Calculated properties

We ran r2SCAN+U on monoclinic NaCo3O6 in Cm, #8 and found that its ΔHf is -1.2 eV/atom. We ran r²SCAN on trigonal Na3YP6O18 in P312, #149 and found that its cell volume per atom is 14 Å^3/atom. We ran r²SCAN on monoclinic Na2HfS3 in C2/m, #12 and found that its cell volume per atom is 21 Å^3/atom. We ran r2SCAN+rVV10 on orthorhombic BaSm2Te4 in Pnma, #62 and found that its D_calc is 6.16 g/cm^3 and its decomposition energy (negative if stable) is -20 meV per atom. When RuAsTe in P21/c is calculated with r²SCAN, the cell volume per atom is 20 Å^3/atom. When NaLiSi2 in C2/c is calculated with DD-r2SCANH, the Eg^dir − Eg (DD-r2SCANH) is 0.21 eV. We ran r²SCAN on orthorhombic barium yttrium oxide in Cmcm, #63 and found that its cell volume per atom is 16 Å^3/atom. We ran r2SCAN+rVV10 on tetragonal Rb2RaSiS4 in I-42m, #121 and found that its D_calc is 3.94 g/cm^3, its decomposition energy (negative if stable) is 96 meV per atom and its cohesive energy of the solid is 4.06 eV/atom. When triclinic EuB2OF6 in P1, #1 is calculated with r2SCAN+rVV10 (remark: the magnetic order is undecided), the net spin moment is 0.7 μ_B/atom. We ran GGA-PBE on cubic CrCo4Al3 in Im-3m, #229 and found that its ΔHf is -0.4 eV/atom. We ran r2SCAN+D4 on ZrI3 in C2/m and found that its net spin moment is 0.0 μ_B/atom. When monoclinic V2OCl6 in C2/m, #12 (double counting: following, kelvin: 600) is calculated with PBEsol+DMFT at 600 K, paramagnetic, the Eg (DMFT, paramagnetic) is 0.5 eV, the largest long-time local moment (z component, paramagnetic DMFT) is 1.1 Bohr magnetons and the maximum DMFT instantaneous local moment √⟨m_z²⟩ is 1.70 Bohr magnetons. We ran r2SCAN+rVV10 on KTl(CO3)2 in R-3 and found that its cell volume per atom is 14 Å^3/atom. We ran r2SCAN+rVV10 on hexagonal yttrium oxyhydroxide in P6_3mc, #186 and found that its D_calc is 4.77 g/cm^3, its decomposition energy (negative if stable) is 171 meV per atom and its cohesive energy of the solid is 5.84 eV/atom. When monoclinic Cu2CrO5 in C2/c, #15 is calculated with r²SCAN, the ΔHf is -1.2 eV/atom. When trigonal Tl2BO4F in P-3m1, #164 is calculated with r2SCAN+rVV10, the cell volume per atom is 17 Å^3/atom.